Calculated properties

Calculations on CaIn2As2O7 (R32) with r2SCAN yield an In NQCC (absolute value) of 138 MHz, a highest nuclear quadrupole resonance frequency of indium of 23.0 MHz, a principal EFG component Vzz at the As site of -24.7 ×10²¹ V/m², a quadrupole asymmetry parameter for arsenic of 0.00, an As NQCC (absolute value) of 186 MHz and a highest nuclear quadrupole resonance frequency of arsenic of 92.9 MHz.
With r²SCAN+rVV10, we obtain for BaGa2SnS6 (C2/c) a Ga NQCC (absolute value) of 6.38 MHz, a highest nuclear quadrupole resonance frequency of gallium of 3.57 MHz, a principal EFG component Vzz at the Sn site of 5.48 ×10²¹ V/m² and a quadrupole asymmetry parameter for tin of 0.69.
Calculations on La2Pd2Zn3 (C2/m) with r2SCAN yield a Pd NQCC (absolute value) of 225 MHz and a highest nuclear quadrupole resonance frequency of palladium of 65.3 MHz.
With r²SCAN+rVV10, we obtain for La2Ga2Se (No. 166) a Ga NQCC (absolute value) of 5.24 MHz, a highest nuclear quadrupole resonance frequency of gallium of 2.62 MHz, a principal EFG component Vzz at the Se site of -1.29 ×10²¹ V/m² and a quadrupole asymmetry parameter for selenium of 0.00.
Calculations on ScZrSi (No. 189) with r2SCAN yield a Zr NQCC (absolute value) of 5.43 MHz and a highest nuclear quadrupole resonance frequency of zirconium of 1.52 MHz.
With r2SCAN, we obtain for Ba2Sr8Mg (No. 12) a Mg NQCC (absolute value) of 1.73 MHz and a highest nuclear quadrupole resonance frequency of magnesium of 0.477 MHz.
With r2SCAN, we obtain for Mg6ZnSb (Amm2) a Sb NQCC (absolute value) of 96.0 MHz and a highest nuclear quadrupole resonance frequency of antimony of 26.9 MHz.
Calculations on SrAg2GaS4 (No. 121) with r2SCAN yield a S NQCC (absolute value) of 17.7 MHz and a highest nuclear quadrupole resonance frequency of sulfur of 8.87 MHz.
Calculations on RbMnW2O8 (No. 12) with r²SCAN+U yield a Mn NQCC (absolute value) of 38.4 MHz, a highest nuclear quadrupole resonance frequency of manganese of 11.5 MHz, a principal EFG component Vzz at the W site of -4.11 ×10²¹ V/m² and a quadrupole asymmetry parameter for tungsten of 0.89.
With r²SCAN+rVV10, we obtain for Ba4GaAs4 (P42/nmc) a Ga NQCC (absolute value) of 3.26 MHz, a highest nuclear quadrupole resonance frequency of gallium of 1.63 MHz, a principal EFG component Vzz at the As site of 13.4 ×10²¹ V/m², a quadrupole asymmetry parameter for arsenic of 0.22, an As NQCC (absolute value) of 101 MHz and a highest nuclear quadrupole resonance frequency of arsenic of 50.9 MHz.
Calculations on Sc2Re3Al (P63/mmc) with r2SCAN yield a Re NQCC (absolute value) of 1162 MHz, a highest nuclear quadrupole resonance frequency of rhenium of 313 MHz, a principal EFG component Vzz at the Al site of -2.78 ×10²¹ V/m², a quadrupole asymmetry parameter for aluminum of 0.00, an Al NQCC (absolute value) of 9.84 MHz and a highest nuclear quadrupole resonance frequency of aluminum of 2.95 MHz.
Calculations on LaNiGaN (No. 129) with r2SCAN yield a Ni NQCC (absolute value) of 1.36 MHz, a highest nuclear quadrupole resonance frequency of nickel of 0.682 MHz, a principal EFG component Vzz at the Ga site of -5.60 ×10²¹ V/m², a quadrupole asymmetry parameter for gallium of 0.00, a Ga NQCC (absolute value) of 23.1 MHz and a highest nuclear quadrupole resonance frequency of gallium of 11.6 MHz.
With r2SCAN, we obtain for Ba2EuSbO6 (No. 225) a Sb NQCC (absolute value) of 1.01 MHz, a highest nuclear quadrupole resonance frequency of antimony of 0.302 MHz, a principal EFG component Vzz at the O site of 6.39 ×10²¹ V/m², a quadrupole asymmetry parameter for oxygen of 0.05, an O NQCC (absolute value) of 3.95 MHz and a highest nuclear quadrupole resonance frequency of oxygen of 1.19 MHz.
With r2SCAN, we obtain for KB3N2H12 (No. 63) a N NQCC (absolute value) of 1.47 MHz and a highest nuclear quadrupole resonance frequency of nitrogen of 1.38 MHz.
Calculations on ScMgSn (No. 62) with r2SCAN yield a Mg NQCC (absolute value) of 1.15 MHz, a highest nuclear quadrupole resonance frequency of magnesium of 0.306 MHz, a principal EFG component Vzz at the Sn site of 9.22 ×10²¹ V/m² and a quadrupole asymmetry parameter for tin of 0.13.
Calculations on SrEuMnSe3 (No. 63) with r²SCAN+rVV10 yield a Eu NQCC (absolute value) of 121 MHz, a highest nuclear quadrupole resonance frequency of europium of 35.4 MHz, a principal EFG component Vzz at the Mn site of -2.41 ×10²¹ V/m², a quadrupole asymmetry parameter for manganese of 0.84, a Mn NQCC (absolute value) of 19.2 MHz and a highest nuclear quadrupole resonance frequency of manganese of 5.22 MHz.
Calculations on Lu(CH3ON)2(HCO2)3 (No. 5) with r2SCAN yield a Lu NQCC (absolute value) of 372 MHz and a highest nuclear quadrupole resonance frequency of lutetium of 72.9 MHz.
With r²SCAN+U, we obtain for NaLi3NiTeO6 (No. 5) a Ni NQCC (absolute value) of 4.28 MHz, a highest nuclear quadrupole resonance frequency of nickel of 2.18 MHz, a principal EFG component Vzz at the Te site of -1.92 ×10²¹ V/m² and a quadrupole asymmetry parameter for tellurium of 0.37.
With r2SCAN, we obtain for La2Zn6Ga3 (No. 189) a Ga NQCC (absolute value) of 8.91 MHz and a highest nuclear quadrupole resonance frequency of gallium of 4.75 MHz.
With r2SCAN, we obtain for La5Ga2Bi (I4/mcm) a Bi NQCC (absolute value) of 190 MHz and a highest nuclear quadrupole resonance frequency of bismuth of 31.7 MHz.
Calculations on LaMgCu4Al2 (R-3m) with r2SCAN yield a Mg NQCC (absolute value) of 4.68 MHz, a highest nuclear quadrupole resonance frequency of magnesium of 1.40 MHz, a principal EFG component Vzz at the Al site of 2.75 ×10²¹ V/m², a quadrupole asymmetry parameter for aluminum of 0.00, an Al NQCC (absolute value) of 9.76 MHz and a highest nuclear quadrupole resonance frequency of aluminum of 2.93 MHz.
Calculations on RbTlGeOSe2 (No. 12) with r²SCAN+rVV10 yield an O NQCC (absolute value) of 5.58 MHz and a highest nuclear quadrupole resonance frequency of oxygen of 1.49 MHz.
With r2SCAN, we obtain for BaRu2C2 (No. 70) a Ru NQCC (absolute value) of 71.3 MHz, a highest nuclear quadrupole resonance frequency of ruthenium of 19.9 MHz, a principal EFG component Vzz at the C site of 1.44 ×10²¹ V/m² and a quadrupole asymmetry parameter for carbon of 0.79.
With r2SCAN, we obtain for Ti8CuSb2 (No. 12) a Sb NQCC (absolute value) of 55.0 MHz and a highest nuclear quadrupole resonance frequency of antimony of 14.7 MHz.
Calculations on BaSrZn2 (No. 123) with r2SCAN yield a Sr NQCC (absolute value) of 10.5 MHz, a highest nuclear quadrupole resonance frequency of strontium of 1.75 MHz, a principal EFG component Vzz at the Zn site of -0.21 ×10²¹ V/m², a quadrupole asymmetry parameter for zinc of 0.00, a Zn NQCC (absolute value) of 0.608 MHz and a highest nuclear quadrupole resonance frequency of zinc of 0.182 MHz.
Calculations on Ti2TaAlC2 (No. 194) with r2SCAN yield a Ta NQCC (absolute value) of 430 MHz, a highest nuclear quadrupole resonance frequency of tantalum of 92.1 MHz, a principal EFG component Vzz at the Al site of -4.24 ×10²¹ V/m², a quadrupole asymmetry parameter for aluminum of 0.00, an Al NQCC (absolute value) of 15.0 MHz and a highest nuclear quadrupole resonance frequency of aluminum of 4.51 MHz.
Calculations on MgTi2S4 (C2/m) with r2SCAN yield a Ti NQCC (absolute value) of 17.0 MHz and a highest nuclear quadrupole resonance frequency of titanium of 3.64 MHz.
With r2SCAN, we obtain for Sc4CoCu2 (No. 65) a Cu NQCC (absolute value) of 9.19 MHz and a highest nuclear quadrupole resonance frequency of copper of 4.71 MHz.
Calculations on BaCuInSe3 (Cmcm) with r²SCAN+rVV10 yield a Cu NQCC (absolute value) of 7.89 MHz, a highest nuclear quadrupole resonance frequency of copper of 4.23 MHz, a principal EFG component Vzz at the In site of 3.36 ×10²¹ V/m², a quadrupole asymmetry parameter for indium of 0.53, an In NQCC (absolute value) of 62.6 MHz and a highest nuclear quadrupole resonance frequency of indium of 10.2 MHz.
Calculations on K2IrH2F8 (P21/c) with r2SCAN yield a H NQCC (absolute value) of 0.192 MHz and a highest nuclear quadrupole resonance frequency of hydrogen of 0.145 MHz.
Calculations on ScZnSb2 (Cm) with r2SCAN yield a Zn NQCC (absolute value) of 10.3 MHz and a highest nuclear quadrupole resonance frequency of zinc of 3.09 MHz.
With r²SCAN+U, we obtain for CuMg6ZnO8 (No. 123) a Zn NQCC (absolute value) of 2.94 MHz and a highest nuclear quadrupole resonance frequency of zinc of 0.869 MHz.